First-principles data

Calculations on rubidium tetrachlorochromate(II) [Cmce] with r2SCAN+U+rVV10 (remark: the magnetic order is undecided) yield a net magnetization of 0.6 μB/atom.